Simulation summary

r2SCAN predicts that a neutral vacancy on the Pd sublattice in Rh2PdSe4 (space group I41/amd) (28-atom supercell) has a mean outward relaxation of the nearest neighbours around the defect of -0.029 angstrom and a displacement d_max of the most displaced host atom of 0.048 angstrom. r2SCAN gives neutral antisite Te on the Y sublattice (next to 4 Bi and 2 Te) in Bi4Y5Te (space group I4/m) (30-atom supercell) a mean outward relaxation of the nearest neighbours around the defect of 0.069 angstrom and a displacement d_max of the most displaced host atom of 0.314 angstrom. r2SCAN predicts that neutral antisite Au on the Mg sublattice (7-fold site) in Au2NiMg4 (space group R-3m) (28-atom supercell) has a mean outward relaxation of the nearest neighbours around the defect of 0.023 angstrom and a displacement d_max of the most displaced host atom of 0.086 angstrom. r2SCAN gives a neutral vacancy on the Y sublattice (site 1 of 2) in Y3LaTe4 (space group Cmmm) (48-atom supercell) a mean outward relaxation of the nearest neighbours around the defect of -0.074 angstrom and a displacement d_max of the most displaced host atom of 0.080 angstrom. r2SCAN gives neutral antisite Co on the Ge sublattice in IrCoLaGe2 (space group I-4m2) (25-atom supercell) (remark: doubtful) a mean outward relaxation of the nearest neighbours around the defect of -0.067 angstrom and a displacement d_max of the most displaced host atom of 0.121 angstrom. r2SCAN predicts that a neutral vacancy on the Ga sublattice (site 1 of 2) in Al2Ga2InP5 (space group Cm) (30-atom supercell) has a mean outward relaxation of the nearest neighbours around the defect of -0.065 angstrom and a displacement d_max of the most displaced host atom of 0.092 angstrom. r2SCAN gives a neutral Sr-on-In antisite (site 1 of 3) in Sr2Ag3In4Sn (space group P-4m2) (30-atom cell) a mean outward relaxation of the nearest neighbours around the defect of 0.184 angstrom and a displacement d_max of the most displaced host atom of 0.195 angstrom. r2SCAN predicts that a neutral vacancy on the vanadium sublattice in AlRh9V2 (space group P4/mmm) (48-atom supercell) has a mean outward relaxation of the nearest neighbours around the defect of 0.005 angstrom and a displacement d_max of the most displaced host atom of 0.057 angstrom. r2SCAN gives a neutral Ga vacancy (site 1 of 3) in Ba2PdAu3Ga4 (space group P-4m2) (30-atom cell) a mean outward relaxation of the nearest neighbours around the defect of 0.101 angstrom and a displacement d_max of the most displaced host atom of 0.173 angstrom. r2SCAN gives a neutral Cr vacancy in Ta4WCr (space group P4/mmm) (24-atom cell) a mean outward relaxation of the nearest neighbours around the defect of -0.023 angstrom and a displacement d_max of the most displaced host atom of 0.040 angstrom. r2SCAN gives a neutral In-on-Ir antisite in IrInO4 (space group P21/c) (24-atom cell) a mean outward relaxation of the nearest neighbours around the defect of 0.150 angstrom and a displacement d_max of the most displaced host atom of 0.181 angstrom. r2SCAN gives a neutral vacancy on the Y sublattice in Y2SSeH2 (space group P-3m1) (24-atom supercell) a mean outward relaxation of the nearest neighbours around the defect of -0.227 angstrom and a displacement d_max of the most displaced host atom of 0.541 angstrom.